HISS run on Si (silicon), Re in an interstitial position, net magnetization 0 μB (q = +1), 1 μB (q = 0) finished: ΔQ (+1/0) = 0.42 amu^½ Å, maximum atomic displacement between charge states +1 and 0 = 0.02 Å
ωB97X-D3(BJ) run on gaseous Ta(NtBu)(NH2)3⁻, doublet, anion of: triamido(tert-butylimido)tantalum (remark: the ion is at best metastable) finished: stockholder (Hirshfeld) charge on Ta = 0.45 e, Hirshfeld charge on the NtBu ligand = -0.58 e, q_min (Hirshfeld, one amido ligand) = -0.31 e, highest sum of Hirshfeld atomic charges within one amido ligand = -0.25 e, Ta Hirshfeld spin population = 0.79, Hirshfeld spin population on the NtBu ligand = 0.03
r2SCAN + Boltzmann transport with a constant mean free path run on PdP3 (palladium triphosphide) (Im-3), r2SCAN-relaxed structure (remark: this method missed its lab check) finished: single-band carrier concentration at 295 K from the absolute value of the mean R_H = 1.45 ×10²² cm⁻³, Hall mobility μ_H at 295 K per nanometer of mean free path = 1.75 cm²/Vs
rev-vdW-DF2 run on Mo(CH2CHCH2)(CO)2(ads) → Mo(CH2CHCH2)(CO)(ads) + CO(ads) on Mo(321) (remark: this method missed its lab check; the saddle has no imaginary mode on a rigid slab) finished: activation energy (E_a) relative to the adsorbed reactant state = 0.52 eV
rev-vdW-DF2//r2SCAN+rVV10 run on bare Ru(0001), reaction [C6H5N]H* + SiH(NMe2)3 → [C6H5N]SiH(NMe2)2* + HNMe2 (SiH(NMe2)3 = tris(dimethylamino)silane) at a full inhibitor layer of aniline (bound by aniline → C6H6N* + ½ H2; 1.9 per nm²), 1.57 nm² cell (remark: not checked against measurements) finished: energy of the transition state with respect to the separated reactants = 0.39 eV, activation energy from the adsorbed state = 1.18 eV
ωB97M-V//ωB97X-D3(BJ) run on gaseous RuMeF2⁻, anion of: difluoro(methyl)ruthenium finished: multiplicity of the most stable spin state = 3
DFT-r2SCAN run on low-density a-InGaZnO4 (ρ = 4.75 g/cm³), O atom (bonded to 1 In, 1 Ga and 1 Zn; 3.96 Å from the defect) at an O vacancy (charge +2; the missing O was bonded to 1 In and 3 Zn; nearest metals In at 2.0 Å, Zn at 2.0 Å, Zn at 2.3 Å, Zn at 3.1 Å and Zn at 3.2 Å) (remark: not checked against measurements; a learned potential made the glass; without the cell's charged background, about 0.2 eV higher per unit of positive charge; with the core hole its sign may differ) finished: initial-state O 1s binding energy relative to the average for oxygen in the defect-free film = 0.12 eV, initial-state contribution to the O 1s binding energy shift, referenced to the same atom with no defect present = -0.36 eV
HSE06-D3(BJ)//r2SCAN+rVV10 run on methylated a-SiO2 (SiOCH model) with 2.8 Si-CH3 and 1.4 OH per nm², reaction tBuCOOH → C5H10O2(CH3)* (in which the surface's Si-C bond parts, with what it took from the surface in brackets; tBuCOOH = pivalic acid), simulation cell cross-section 1.45 nm² (remark: r2SCAN+rVV10 missed its lab check on barriers; one patch of a glass that a learned potential made; the slab may have a lower form) finished: activation energy from the adsorbed state = 3.40 eV, energy of the transition state with respect to the separated reactants = 2.47 eV
LAK on r2SCAN geometries run on amorphous In-Zn oxide (In:Zn = 1:3), Zn atom (bonded to 4 O; 2.64 Å from the defect) at an O vacancy (charge +2; the missing O was bonded to 2 In and 2 Zn; nearest metals Zn at 1.8 Å, Zn at 2.4 Å, In at 2.6 Å, Zn at 2.6 Å and In at 2.7 Å) (remark: such values missed their lab check; a learned potential made the glass; the sign means little, as η is near 1) finished: ⁶⁷Zn quadrupole coupling C_Q (eQV_zz/h) = -17.9 MHz
r2SCAN+rVV10 run on zincblende Al0.67Sc0.33N with 18.8% Ti and 6.25% charge-compensating vacancies on the cation sublattice, unstressed, disorder represented by a single Al20Sc16Ti9N48 quasirandom cell (remark: not checked against measurements) finished: energy relative to the wurtzite phase = 166.0 meV per formula unit
r2SCAN+rVV10//rev-vdW-DF2 run on elementary step Al(CH3)2* → Al(CH3)* + CH3* on NiAl(110) with mixed Al/Ni termination (remark: the same calculation in rev-vdW-DF2 missed its lab check) finished: activation energy (E_a) relative to the adsorbed reactant state = 0.36 eV
r2SCAN+rVV10 run on perovskite-structured NaTaO3, (001) thin film at a biaxial misfit strain of -2%, Pnma symmetry (remark: not checked against measurements) finished: O contribution to the valence band maximum = 0.98, Ta contribution to the conduction band minimum = 0.95, O contribution to the conduction band minimum = 0.05
PBEsol on rescaled r2SCAN geometries run on TiSi2 (titanium disilicide) (Fddd), freestanding NW (wire axis ∥ [010], D = 1.32 nm), axes chosen so that a < b < c, 81-atom Ti27Si54 repeat unit (remark: partly reconstructed from the ideal cut) finished: Fermi-level DOS per atom = 0.486 states/(eV atom)
scalar-relativistic Hartree-Fock run on an isolated pair of neutral Cr and Au atoms, lowest electronic state found, spin-unrestricted (remark: unlike r2SCAN's) finished: N_α − N_β at R = 1.3 Å = 5
DFT-r2SCAN run on Al3Sc (scandium trialuminide) (Pm-3m), Co incorporated on the Sc sublattice (remark: not checked against measurements) finished: solution energy of Co relative to bulk Co and bulk Sc = 2.59 eV
DFT-r2SCAN run on Y,Ti-codoped polar orthorhombic (Pca2_1) ZrO2 with Y on 6.25% and Ti on 3.12% of the cation sites and compensating vacancies on 1.56% of the O sites, zero stress, one Zr29Y2TiO63 SQS supercell, best unconstrained minimum-energy path found for switching 32 f.u. (remark: not checked against measurements) finished: activation barrier for ferroelectric switching = 15.3 meV per formula unit